DFT results

## K2NiF4-type Ba2O4Zr
r²SCAN results
total magnetic moment per atom: 0.0 μB/atom

## B2Fe2Y (space group I4/mmm)
r²SCAN results
remark: the magnetic order is undecided
total magnetic moment per atom: 0.6 μB/atom